the gas-phase protolysis MoCl4 + CH3CH(CH3)OH → Mo(CH3CH(CH3)O)Cl3 + HCl was studied in r2SCAN-D4//ωB97X-D3(BJ) (remark: the same calculation in ωB97M-V missed its lab check on transition metals' reaction enthalpies), where its 298 K reaction enthalpy equals 4.4 kJ mol⁻¹.
TaF5 adsorbed on Si(100)-(2×1), with one OH and one H on each dimer, and every OH on the same side of the row (coverage 0.85 per nm², intact) was studied in rev-vdW-DF2//r2SCAN+rVV10 (remark: not checked against measurements; counts from the monomer, though the vapour can be largely dimers), where its binding energy to the surface (negative if bound) equals -1.34 eV.
The etch step (*O)2SiF2 + H(g) → (*O)SiF2• + *OH (H• breaking the Si-O back bond, from the O side; once the site has reacted with 1 HF) on amorphous SiO2 with a surface OH density of 4.1 nm⁻² (at a site with one Si that starts bonded to F at 1.57, F at 1.58, O at 1.60 and O at 1.61 Å, whose 1.61 Å bond breaks, 1.45 nm² cell) was studied in transition-state theory on HSE06-D3(BJ)//r2SCAN+rVV10 with a ωB97M-V cluster correction (remark: r2SCAN+rVV10 missed its lab check on barriers; a lower path may exist; one patch of a glass that a learned potential made; one site of one small amorphous model; semilocal DFT tends to lower or remove radicals' barriers; the surface is metastable, as it has a lower form), where its common logarithm of the rate in s⁻¹ per empty site for crossing the barrier from the gas at 1 Torr and 25 °C equals -24.0, its common logarithm of the rate in s⁻¹ per empty site for crossing the barrier from the gas at 1 Torr and 250 °C equals -11.5 and its common logarithm of the rate in s⁻¹ per empty site for crossing the barrier from the gas at 1 Torr and 600 °C equals -4.9.
Within r2SCAN+rVV10, a freestanding (-111)-oriented monoclinic ZrO2 (P21/c) thin film with a thickness of 3 cation layers (with 4 × (O replaced by 2 F) on each face per 44 Å² cell) (remark: not checked against measurements) is found to have a cation layer 1–2 spacing (surface layer = 1, avg. of both sides) of 3.329 Å.
The reaction Si-H + H2O → Si-OH + H2 of one molecule with one Si-H bond in amorphous hydrogenated silicon-rich nitride (SiN:H) with 13 atomic percent hydrogen (simulation cell Si52N56H16) (at one 1.49 Å bond picked for a low transition state, with the attacked Si bonded to 1 H, 2 N and 1 Si, and the leaving H to 1 Si) was studied in transition-state theory on r2SCAN+rVV10 (remark: not checked against measurements; the glass is a bond-switching model; may be several orders of magnitude too high; no tunnelling or back reaction), where its log10(k/s⁻¹) at 25 °C, with the molecule already next to the bond equals 3.3 and its log₁₀ of the pseudo-first-order rate constant per bond in s⁻¹, in equilibrium with gas at 1 bar and 25 °C equals -5.2.
An O atom (neighbours Ga at 1.85 Å (which has 4 O), In at 2.06 Å (4 O), In at 2.14 Å (5 O); 2.52 Å from the defect) at an O vacancy (charge 0; the missing O was bonded to 4 In; nearest metals In at 1.8 Å, In at 2.2 Å, In at 2.3 Å, In at 2.5 Å and In at 3.7 Å) in amorphous multicomponent oxide with In, Ga and Zn cations in a mole ratio of 5:1:3 was studied in LAK with a full core hole on r2SCAN geometries (remark: such values missed their lab check; a learned potential made the glass), where its O K-edge XAS onset shift vs. the same atom in the defect-free structure equals -0.32 eV and its shift in the center of gravity of the O K-edge absorption relative to the same atom without the defect equals -0.29 eV.
planar-constrained hexagonal h-AlN with 12.5% of the cations replaced by Ca and 12.5% by Si (stress-free, one quasi-random Al36Ca6Si6N48 cell) was studied in r2SCAN+rVV10 (remark: not checked against measurements), where its cell length a equals 3.357 Å and its unit-cell parameter c equals 4.227 Å.
Diffusion of interstitial phosphorus in IrAl in No. 221 was studied in PBEsol on rescaled r2SCAN geometries (remark: not checked against measurements; the real crystal is probably full of vacancies, unlike this ideal one; the small cell strains the interstitial, raising its energy; the small cell strains the saddle, raising its energy), where its migration barrier for 3D diffusion without ZPE correction equals 0.64 eV and its 3D diffusion barrier with r2SCAN zero-point correction equals 0.62 eV.